First-principles data

Calculations on the initial uptake of MoCl5 after the inhibitor butanoic acid (100 Pa; a layer with a one-molecule gap in each cell wherever it stays) on bare W(110) versus amorphous Si3N4 with 4.3 NH2 and 4.3 NH per nm² (precursor at 10 Pa) with transition-state theory on rev-vdW-DF2//r2SCAN+rVV10 (no better than guessing on published processes) (remark: this method missed its lab check on sticking probabilities; first steps on ideal surfaces, not a film's selectivity; one patch of a glass that a learned potential made; the slab has a lower form; this approach missed its lab check on selectivity; uptake on Si3N4 is rough; uptake on W(110) is rough) yield a log10 of the uptake rate ratio of W(110) to Si$_{3}$N$_{4}$ at 250 °C of 11.2.